DFT results

| Formula | Space group | Case | Functional | Surface energy [J/m²] |
|---|---|---|---|---|
| orthorhombic W-Pt compound WPt | Pmma | (001) surface, film 15.0 angstroms in thickness | GGA-PBE | 2.22 |